Calculated properties

hydroxylated m-HfO$_2$($\bar{1}$11) slab with 2.3 singly coordinated and 2.3 bridge-bonded OH groups per nm² of surface, surface O atom (bonded to H and Hf, and to Ga of the adsorbate; accepting an H bond from O; 0.1 Å above the adsorbate-free surface's top heavy atom) beside intact adsorbed GaEt3, coverage 0.76 per nm²; r2SCAN ΔSCF on r2SCAN+rVV10 geometries (remark: its lab check passed, but had no case like this); oxygen 1s ionisation energy referred to the adsorbate-free surface's vacuum level after calibration against a single measured line: 536.48 eV; oxygen 1s core-electron binding energy shift (ΔCEBE) from the same level in the substrate: 1.28 eV; O 1s core-level shift excluding final-state screening, relative to the same line of the substrate: 0.42 eV; ΔBE_final(O 1s) vs. substrate peak: 0.86 eV
(101)-oriented α-cristobalite SiO$_2$ with surface concentrations of 2.4 × 10¹⁴ OSi(CH3)3/cm² and 2.4 × 10¹⁴ OH/cm², O atom (in a molecule with no bond to the surface; bonded to H and C; accepting an H bond from O, donating an H bond to O) of intact adsorbed iPrOH, coverage 0.61 per nm²; HSE06 ΔSCF on r2SCAN+rVV10 geometries (remark: its lab check passed, but had no case like this; one of several forms of this termination); oxygen 1s ionisation energy referred to the adsorbate-free surface's vacuum level after calibration against a single measured line: 537.45 eV; oxygen 1s core-electron binding energy shift (ΔCEBE) from the same level in the substrate: 0.22 eV
clean amorphous InGaZnO$_4$, surface O atom (bonded to Ga, and to Ta of the adsorbate; 0.2 Å below the adsorbate-free surface's top heavy atom) beside intact adsorbed TaCl5, coverage 0.86 per nm²; r2SCAN ΔSCF on r2SCAN+rVV10 geometries (remark: its lab check passed, but had no case like this; one small patch, and a learned potential made the glass; partly dissociated, with a bond stretched by over 18%; a bond of the surface opens); oxygen 1s ionisation energy referred to the adsorbate-free surface's vacuum level after calibration against a single measured line: 536.94 eV; oxygen 1s core-electron binding energy shift (ΔCEBE) from the same level in the substrate: 0.90 eV; O 1s core-level shift excluding final-state screening, relative to the same line of the substrate: 0.80 eV; ΔBE_final(O 1s) vs. substrate peak: 0.10 eV
α-Al$_2$O$_3$ (0001) (hydroxylated, bridging OH: 15.3 nm⁻²), surface O atom (bonded to H and 2 Al, and to Al of the adsorbate; donating 2 H bonds to O; 0.2 Å above the adsorbate-free surface's top heavy atom) beside intact adsorbed AlMe3, coverage 0.73 per nm²; HSE06 ΔSCF on r2SCAN+rVV10 geometries (remark: its lab check passed, but had no case like this); oxygen 1s ionisation energy referred to the adsorbate-free surface's vacuum level after calibration against a single measured line: 536.33 eV; oxygen 1s core-electron binding energy shift (ΔCEBE) from the same level in the substrate: 2.17 eV
m-phase HfO$_2$(010) film between TiN(001) contacts, O atom (bonded to 3 Hf at 2.06 to 2.25 Å and 1 La at 2.38 Å; bonded to the added La; 4.4 Å into the monoclinic HfO2(010) from the electrode's outer plane) at La on Hf's site (2.8 Å into the monoclinic HfO2(010) from the electrode's outer plane) in a stack; LAK ΔSCF on r2SCAN geometries (remark: atoms' shifts narrowly missed their lab check; one small model of the interface; the stack has a lower, rebuilt form; the oxide's binding energies are probably too high); Fermi-level-referenced O 1s binding energy (calibrated with one measured line): 531.24 eV
hydroxylated monoclinic ZrO$_2$ ($\bar{1}$11) facet with 4.5 μ-OH groups per nm², O atom (in HO2; bonded to H and O, and to Zr of the surface; donating an H bond to O) of reacted H2O2 (split into HO2 (on Zr) and H (on O)), coverage 0.75 per nm²; PBEsol ΔSCF on r2SCAN+rVV10 geometries (remark: its lab check passed, but had no case like this; other products may be lower; less sure, as electrons probably drifted into a level that the hole pulls down); oxygen 1s ionisation energy referred to the adsorbate-free surface's vacuum level after calibration against a single measured line: 538.02 eV; oxygen 1s core-electron binding energy shift (ΔCEBE) from the same level in the substrate: 3.19 eV
p(2×2)-O/Ir(111) (0.25 ML, fcc hollow), surface O atom (bonded to Ir, and to C of the adsorbate; 0.9 Å above the adsorbate-free surface's top heavy atom) beside intact adsorbed CF, coverage 0.98 per nm²; PBEsol ΔSCF on r2SCAN+rVV10 geometries (remark: its lab check passed, but had no case like this; at best metastable, as a reacted form is lower; a bond of the surface opens); O 1s XPS peak position on a Fermi-referenced binding-energy scale calibrated with one measured line: 531.17 eV